Computed values

hydroxylated α-cristobalite SiO2(101) (single silanols, 4.9 OH/nm²), band of the O-H stretch of weakly hydrogen-bonded OH bonded to Si (the higher in wavenumber of 2 such; one mode per cell) at the reacting site before the step O-Hf(C5H5)2Cl* + H2O → O-Hf(C5H5)2(OH)* + HCl (earlier: HfCp2Cl2 binds at O-H and loses Cl as HCl), 1.6 nm² cell | rev-vdW-DF2 (remark: not checked against measurements) | absolute IR intensity A per cell (E-field perpendicular to the surface) 5.8 km/mol
amorphous Si2N2O with 1.7 NH2, 3.4 OH and 3.4 NH per nm², etch step (*NH)2(*O)Si(OH) + HCl(g) → (*NH)2(*O)SiCl + H2O(g) (HCl replacing OH), at the Si that starts bonded to O at 1.62, O at 1.66, N at 1.70 and N at 1.73 Å, whose 1.62 Å bond breaks, 1.18 nm² cell | RPBE//r2SCAN+rVV10 (remark: not checked against measurements; its edge-sharing tetrahedra may be unusually reactive; one patch of a glass that a learned potential made; one site of one small amorphous model; the surface is metastable, as it has a lower form) | net energy change from isolated reactants to isolated products 0.19 eV | reaction energy from separated reactants to adsorbed products 0.10 eV | desorption energy E_des of the volatile product 0.09 eV
Ga3AlP4 (P-43m), Gd on Al's site, an ordered alloy, with the pure elements as reservoirs | rev-vdW-DF2 with HSE06 band edges (remark: not converged with the cell's size; the guest's 4f shell is frozen; not checked against measurements) | defect formation enthalpy with the Fermi energy at midgap 0.80 eV | ground-state defect charge for EF − EV = Eg/2 0.00 e
Y atom inserted into amorphous Ta40W35Si25, relaxed from the largest voids, mean over sites | r2SCAN (remark: this method missed its lab check; a learned potential made the glass; some hops end in hardly any well; single hops understate the barrier to diffusion) | lowest single-hop migration barrier 2.48 eV | solution energy at the saddle point of the lowest-barrier hop, relative to bulk Y 5.16 eV
β-Si3N4, (Ti_Si + V_N) complex, charge +3, on the N site with 3 Si at 1.73 Å | r2SCAN (remark: such values missed their lab check; the frozen core may make Si's shifts 10 to 20% too large) | initial-state Si 2p BE shift vs. the perfect crystal (avg. of 2 atoms, 2.9 Å from defect center) 1.23 eV | initial-state Si 2p BE shift vs. the perfect crystal (avg. of 2 atoms, 3.3 Å from defect center) 1.42 eV | initial-state Si 2p BE shift vs. the perfect crystal (avg. of 2 atoms, 3.5 Å from defect center) 2.16 eV
a shorted capacitor of wurtzite ZnO (0001) between WSi2(110) electrodes, 8 cation planes thick, tetragonal WSi2 strained to fit the film, abrupt single-domain model | r2SCAN+rVV10 (remark: this method missed its lab check; the electrode is strained by up to 5.8%; carriers spilled into the film in r2SCAN+rVV10, so barriers and fields reflect a pinned band edge, not the interface; includes any change in the interface's bonding) | ΔΦB for electrons (P away from electrode − P toward electrode) -1.17 eV | λ_eff -0.057 Å
aqueous [Cu(C2H4NO2)2(H2O)2], octahedral, doublet, ligand bound by 2 amine N and 2 carboxyl O; ligand, in any protonation state: glycinate | ωB97M-V/SMD//B3LYP-D4 with 12 explicit outer waters | net IAO charge on the outer-sphere waters -0.03 e
bond-breaking step SiH2CH3* → CH3* + SiH2* on the Mo/Si-terminated (110) slab of tetragonal MoSi2 | harmonic transition-state theory on r2SCAN+rVV10//rev-vdW-DF2 (remark: the same calculation in rev-vdW-DF2 missed its lab check on barriers) | log10 kf(200 °C) in s⁻¹ 1.1 | log10 kf(300 °C) in s⁻¹ 3.2 | log10 kf(400 °C) in s⁻¹ 4.6 | log10 of the reverse rate constant in s⁻¹ at 300 °C, per site at unit coverages 4.7
*SiH3I → *SiH2I + *H on the Co/Si-terminated CoSi2(110) facet | RPBE//rev-vdW-DF2 (remark: not checked against measurements) | ΔE of reaction with adsorbates at infinite separation -0.16 eV
Ca-Ti co-doped wurtzite AlN with 16.7% Ca and 16.7% Ti on the cation sites, (0001) film at -3% biaxial strain, one quasi-random Al32Ca8Ti8N48 cell, lowest unconstrained path found for polarization reversal in 48 formula units | PBEsol (remark: not checked against measurements) | ferroelectric switching energy barrier 59.0 meV per formula unit
the gas-phase ligand exchange MoCp2Cl2 + AlH3 → MoHCpCl2 + AlH2Cp | transition-state theory with Eckart tunneling on PW6B95-D3(BJ)//ωB97X-D3(BJ) (remark: not checked against measurements; a lower saddle may exist; needs a change of spin, so may be far slower; another path, which needs no crossing of spins, may set the rate) | common logarithm of the limiting high-pressure second-order rate constant in cm³/(molecule·s) at 100 °C via the triplet pathway -16.5 | common logarithm of the limiting high-pressure second-order rate constant in cm³/(molecule·s) at 200 °C via the triplet pathway -15.9 | common logarithm of the limiting high-pressure second-order rate constant in cm³/(molecule·s) at 300 °C via the triplet pathway -15.4 | common logarithm of the limiting high-pressure second-order rate constant in cm³/(molecule·s) at 400 °C via the triplet pathway -15.1
α-Al2O3, (Si_Al + Zr_Al) complex, in its lowest form at each charge | HSE06 (remark: not checked against measurements) | minimum principal component of the elastic dipole tensor for q = 0 (positive = expansive) 22.4 eV | median of the three elastic dipole tensor eigenvalues for the defect with charge 0 (positive when the crystal tends to expand) 29.6 eV | elastic dipole tensor, max. principal value (q = 0, > 0 for expansion) 29.6 eV